1. OH-covered wurtzite CoO(0001) (5.7 bridging OH/nm²) as a model for the native oxide on Co, reaction Hf(OiPr)4 → Hf(OiPr)3* + OiPr* (Hf(OiPr)4 = tetraisopropoxohafnium), 1.40 nm² cell: r2SCAN+rVV10 (remark: the saddle may be that of another motion) d_TS(Hf–O) of the bond formed in the reaction 2.23 angstrom, d_TS(O–Co) of the bond formed in the reaction 1.86 angstrom, d_TS(Hf–O) of the bond cleaved in the reaction 4.33 angstrom, TS imaginary frequency (lower bound) 79 1/cm